Calculated properties

We ran r²SCAN on Ba3In2Te4 (P-3m1) and found that its atomic volume is 40.2 Å³/atom. We ran r²SCAN+U on La3Ni2TaO9 (P21/c) and found that its atomic volume is 12.6 Å³/atom. When Cu64O (Amm2) is calculated with r²SCAN, the atomic volume is 11.5 Å³/atom. When dysprosium disulfide (P21/c) is calculated with r²SCAN+rVV10 (remark: 4f levels left out), the calculated Kane parameter Ep for the transition across the lowest direct bandgap is 0.00 eV. When LiCa2Ge6 (Amm2) is calculated with r²SCAN, the heat of formation is -0.28 eV/atom. We ran r²SCAN on HfTi2Nb4Mo (R-3m) and found that its atomic volume is 17.8 Å³/atom. We ran r²SCAN on LuHfB4 (P6/mmm) and found that its root-mean-square Fermi speed ⟨v_F²⟩^(1/2) is 8.18 10⁵ m/s. We ran r²SCAN on Mg2Ir3Ge5 (I-43m) and found that its modulus of elasticity in shear is 64 GPa and its Young's modulus is 169 GPa. When BiTaS2 (P63/mmc) is calculated with r²SCAN+rVV10, the bulk modulus B0 is 95 GPa. We ran r²SCAN on palladium diarsenide (Pnnm) and found that its magnetization M is 0.00 Bohr magnetons per atom. We ran r²SCAN, of the electrons alone, at long wavelengths on zinc silicate (Pnma) and found that its birefringence Δn is 0.045 and its n is 1.843. Experimentally, Zn2SiO4 (willemite, R-3) has a size of the birefringence of 0.03 (at 589 nm) and a refractive index of 1.69 (at 589 nm, single value). We ran r²SCAN on YIrN2 (R-3m) and found that its bulk modulus B0 is 257 GPa. We ran r²SCAN+rVV10 on MgCd3Ge2Te3Se3 (R3m) and found that its magnetization M is 0.00 Bohr magnetons per atom. We ran r²SCAN with independent particles and HSE06's gap, at long wavelengths on CuSbTeS (P3m1) and found that its Δn(ω→0) in the IPA is 0.827 and its n(0) (IPA) is 4.51. When YAg3OBr4 (P4/nmm) is calculated with r²SCAN, the crystallographic density Dx is 5.99 g cm⁻³, the signed distance to the hull of all other phases (positive above) is 19 meV per atom and the E_coh is 3.68 eV/atom. We ran r²SCAN on the (110) surface of Al2GeSe (I-42d) and found that its E_surf is 0.73 J/m². When MgV6O15 (Cm) is calculated with r²SCAN (remark: the magnetic order is undecided), the maximum on-site magnetic moment is 0.47 μ_B, the magnetization is 0.09 T, the unsigned degree of spin polarisation at EF is 95 % and the FM stabilisation energy against the most favourable competing order is 1 meV per magnetic atom. When Sr2CuBi (Fm-3m) (temperature: 300, carriers: electrons, doping: 19) is calculated with strained cells' stresses (r²SCAN+rVV10), the input longitudinal modulus for the AMSET calculation is 65 GPa. We ran HSE on AlSiCN (R3m) (temperature: 300, grain: 20) and found that its HSE06 κph(300 K) along the crystallographic c axis from the Peierls–Boltzmann equation is 227.42 W/(m K). When the (110) surface of Ca6Sn2NCl (Fm-3m) is calculated with r²SCAN, the E_surf is 0.81 J/m². We ran r²SCAN on the (100) surface of TlGeTe2 (P21/c) and found that its E_surf is 0.12 J/m². We ran a fit to the RPA's screening (on r²SCAN's bands) on PbHg3Ti4O12 (Im-3) and found that its screening parameter μ is 1.44 Å⁻¹. We ran r²SCAN, for the best-conducting or the mean polarisation on titanium(III) oxyfluoride (P4/mmm) and found that its lowest plasmon resonance energy (max-conductivity or avg. polarization) is 2.99 eV. We ran r²SCAN on Sc2ZrTiN4 (R-3m) and found that its magnetization M is 0.00 Bohr magnetons per atom. When Ca3Lu2Si3O12 (Ia-3d) is calculated with r²SCAN, averaged at 300 K, over all directions, the ⟨mh*⟩ is 1.80 m₀. We ran r²SCAN+rVV10 on Ge5As4P25 (P-1) and found that its magnetization M is 0.00 Bohr magnetons per atom. When Cs5NiO2(O2)2 (P-1) is calculated with r²SCAN+U (remark: the magnetic order is undecided), the maximum on-site magnetic moment is 0.83 μ_B, the magnetization is 0.04 T and the FM stabilisation energy against the most favourable competing order is 0.0 meV per magnetic atom. When LiCu (P-6m2) is calculated with r²SCAN, the magnetization M is 0.00 Bohr magnetons per atom. We ran HSE on Mg4VS5 (I4/m) and found that its calculated bandgap energy is 3.06 eV. We ran phonons alone in r²SCAN, at 300 K on Zr3O (R-3c) and found that its r2SCAN electron mean free path at 300 K, including any spin-orbit correction is 6.2 nm and its ρph(300 K) from r2SCAN with any SOC correction is 57.49 μΩ-cm. When GaCl2F (Immm) is calculated with r²SCAN+rVV10, the bulk modulus B0 is 36 GPa. When Chevrel-phase Mo3S4 is calculated with r²SCAN, the current spin polarization (I_maj − I_min)/(I_maj + I_min) is 0.00 %, the minimum plasma frequency over all directions is 1.61 eV, the maximum plasma frequency over all directions is 1.68 eV, the ρλ is 37.0 10⁻¹⁶ Ω m², the ρλ figure of merit along the optimum axis is 34.2 10⁻¹⁶ Ω m² and the highest ρλ among the transport axes is 38.6 10⁻¹⁶ Ω m².